First-principles data

The reaction O-H* + Mo(NtBu)2(NMe2)2 → O-Mo(NtBu)2(NMe2)* + HNMe2 (Mo(NtBu)2(NMe2)2 = bis(tert-butylimido)bis(dimethylamido)molybdenum) on amorphous HfO<sub>2</sub> with 6.7 OH per 100 Å² of surface (lateral cell area 2.39 nm², under 10 Pa of gas) was studied in transition-state theory on r2SCAN+rVV10 (remark: this method missed its lab check on sticking probabilities; one patch of a glass that a learned potential made), where its log10 of the net rate per site in s⁻¹, ignoring competing reactions (150 °C) equals 4.2, its log10 of the net rate per site in s⁻¹, ignoring competing reactions (250 °C) equals 4.1, its log10 of the net rate per site in s⁻¹, ignoring competing reactions (350 °C) equals 4.0 and its log10 of the net rate per site in s⁻¹, ignoring competing reactions (450 °C) equals 3.4.
Within transition-state theory on rev-vdW-DF2//r2SCAN+rVV10, the reaction Mo(CO)3(cht·H)* + H2 → MoH(CO)3(cht·H)* + H* (with that H on an atom that held the fragment) on methylated amorphous SiO2 (a model of SiOCH), with 2.8 Si-CH3 and 1.4 OH per nm², carrying the product of O-H* + Mo(cht)(CO)3 → O-Mo(CO)3(cht·H)* (lateral cell area 1.45 nm², under 10 Pa of gas) (remark: not checked against measurements; a by-product's leaving isn't counted; a higher saddle may lie on the way; a product has no bond to the surface, and might desorb; one patch of a glass that a learned potential made; other bonds change too; the precursor's own reaction is doubtful; the product can fall back, so it assumes a further step that takes 1 s; the slab may have a lower form; with estimated vibrations) is found to have a log10 of the net rate per site in s⁻¹, ignoring competing reactions (150 °C) of -15.4, a log10 of the net rate per site in s⁻¹, ignoring competing reactions (250 °C) of -14.7, a log10 of the net rate per site in s⁻¹, ignoring competing reactions (350 °C) of -14.3 and a log10 of the net rate per site in s⁻¹, ignoring competing reactions (450 °C) of -14.0.
The reaction [C4H9S]* + CCTBA → [C4H9S]Co2(CO)5(C6H10)* + CO (CCTBA = dicobalt hexacarbonyl tert-butylacetylene) at a full inhibitor layer of butanethiol (bound by BuSH → C4H9S* + ½ H2; 5.7 per nm²) on pristine Ru(0001) (lateral cell area 1.57 nm², under 10 Pa of gas) was studied in transition-state theory on optB88-vdW//r2SCAN+rVV10 (remark: not checked against measurements; from a constrained structure, not a true saddle; the final products' energy is unknown; with estimated vibrations), where its log10 of the net rate per site in s⁻¹, ignoring competing reactions (150 °C) equals -82.0, its log10 of the net rate per site in s⁻¹, ignoring competing reactions (250 °C) equals -67.5 and its log10 of the net rate per site in s⁻¹, ignoring competing reactions (350 °C) equals -57.5.
Within transition-state theory on r2SCAN+rVV10, the reaction [C8H17S]* + Mo(CO)6 → [C8H17S]Mo(CO)5* + CO at a full inhibitor layer of 1-octanethiol (bound by OctSH → C8H17S* + ½ H2; 5.6 per nm²), less one molecule per cell, on bare TiN(100) (1.78 nm² cell, gas at 10 Pa) (remark: not checked against measurements; from a constrained structure, not a true saddle; its electronic state is in doubt; the final products' energy is unknown; the reference layer relaxed to a lower form; with estimated vibrations) is found to have a log10 of the net rate per site in s⁻¹, ignoring competing reactions (150 °C) of -33.8, a log10 of the net rate per site in s⁻¹, ignoring competing reactions (250 °C) of -27.7 and a log10 of the net rate per site in s⁻¹, ignoring competing reactions (350 °C) of -23.6.
The reaction [C4H9S]* + ZrCl4 → Cl* + [C4H9S]ZrCl3 at a full inhibitor layer of butanethiol (bound by BuSH → C4H9S* + ½ H2; 6.1 per nm²) on pristine W(110) (lateral cell area 1.48 nm², under 10 Pa of gas) was studied in transition-state theory on rev-vdW-DF2//r2SCAN+rVV10 (remark: not checked against measurements; from a constrained structure, not a true saddle; the final products' energy is unknown; the top may be a constrained point on the way into the layer; with estimated vibrations), where its log10 of the net rate per site in s⁻¹, ignoring competing reactions (150 °C) equals -46.2, its log10 of the net rate per site in s⁻¹, ignoring competing reactions (250 °C) equals -37.4 and its log10 of the net rate per site in s⁻¹, ignoring competing reactions (350 °C) equals -31.4.
Within transition-state theory on r2SCAN+rVV10, the reaction C5H14NSi* → CH2* + C4H12NSi* at a full inhibitor layer of (dimethylamino)trimethylsilane (bound by SiMe3(NMe2) → SiC5H14N* + ½ H2; 1.9 per nm²) on pristine Cu(110) (in-plane cell area 1.08 nm²) (remark: this method missed its lab check on layers' densities and losses; faster ways of decomposing weren't searched; the product can fall back, so it assumes a further step that takes 1 s; the products may lie far above their lowest places; the saddle may be that of another motion; with estimated vibrations) is found to have a log10 of the net rate per site in s⁻¹, ignoring competing reactions (150 °C) of -13.2, a log10 of the net rate per site in s⁻¹, ignoring competing reactions (250 °C) of -10.7, a log10 of the net rate per site in s⁻¹, ignoring competing reactions (350 °C) of -8.9 and a log10 of the net rate per site in s⁻¹, ignoring competing reactions (450 °C) of -7.7.